DFT results

ScCa₄AsS₄(001) surface (space group P4/nmm) | r2SCAN | γ_surf: 0.5 J m⁻²
MoFeLa₂O₆(112̄) surface (space group P2₁/c) | r2SCAN | γ_surf: 1.2 J m⁻²
NiAs-type VTe(101̄0) surface | r²SCAN+rVV10 | γ_surf: 1.0 J m⁻²
CoSrGe(105) surface (space group I4₁md) | r2SCAN | γ_surf: 0.9 J m⁻²
NiZr₂As₂(101̄2) surface (space group P6₃/mmc), without spin polarization | r2SCAN | γ_surf: 1.5 J m⁻²
MoMn₂F₇(100) surface (space group C2) | r2SCAN | γ_surf: 0.5 J m⁻²
Sc₂Te₃(001) surface (space group Fddd) | r²SCAN+rVV10 | γ_surf: 0.5 J m⁻²
Mn₄WNb(112̄2) surface (space group P6₃mc) | r2SCAN | γ_surf: 2.4 J m⁻²
VMgSiO₄(011) surface (space group Imma) | r2SCAN (remark: may be polar) | γ_surf: 2.1 J m⁻²
ScZrO3 (space group R32), (01-12) surface | r2SCAN | γ_surf: 1.3 J m⁻²
ReTa₂Si(120) surface (space group P4₂/n) | r2SCAN | γ_surf: 2.6 J m⁻²
Fe₂Mn₃SiC(311) surface (space group Fd3̄m) | r2SCAN | γ_surf: 2.1 J m⁻²
GaSe (space group Pa-3), (100) surface | r²SCAN+rVV10 (remark: perhaps lowered by a distortion) | γ_surf: 0.3 J m⁻²
Cd₃Na₂S₆(001) surface (space group C2) | r²SCAN+rVV10 | γ_surf: 0.2 J m⁻²
Ti₃Ca₄Sr₄Ge₅O₂₄(001) surface (space group P1) | r2SCAN | γ_surf: 1.2 J m⁻²
PtBaI₄(001) surface (space group I4/mcm) | r2SCAN | γ_surf: 0.1 J m⁻²
TiMnOsAl (space group F-43m), (311) surface | r²SCAN+rVV10 | γ_surf: 2.7 J m⁻²
PdNi₄(100) surface (space group Cm) | r²SCAN+rVV10 | γ_surf: 2.5 J m⁻²
Nb₂TaLiN₄(201) surface (space group Pmma) | r2SCAN | γ_surf: 2.1 J m⁻²
WZrN₂(110) surface (space group Pnma) | r2SCAN | γ_surf: 2.1 J m⁻²
FeB-type TiSi(211) surface (space group Pnma) | r2SCAN | γ_surf: 1.9 J m⁻²
Cr₂P(210) surface (space group Pnma) | r2SCAN | γ_surf: 1.4 J m⁻²
FeMoSi(012) surface (space group Pnma) | r2SCAN | γ_surf: 2.4 J m⁻²
Hf2Mn3Al (space group R-3m), (10-17) surface | r2SCAN | γ_surf: 2.1 J m⁻²